{"formula": "YLuZr2O7", "sg": "Imma, orthorhombic", "case": "constrained to the LaLuZr2O7 lattice", "xc": "GGA-PBEsol", "average nearest-neighbor distance ⟨dNN⟩ [Å]": 2.144, "average of the 8 shortest interatomic distances from the Y site [Å]": 2.464}
{"formula": "tetragonal perovskite BaTiO3", "experiment": "smallest direct gap = 3.05 eV (tetragonal, single crystal, 298 K, from k^2 extrapolation, optical absorption edge)", "xc": "WC", "calculated Eg^dir [eV]": 2.179}
{"formula": "Na2ClI", "sg": "Amm2", "xc": "GW (G0W0 from PBEsol)", "calculated Eg^dir [eV]": 5.487}
{"formula": "rock-salt RbH", "case": "(001) in-plane biaxial strain of -1%", "xc": "DFT-LDA", "electron effective mass m* [m_e]": 0.44}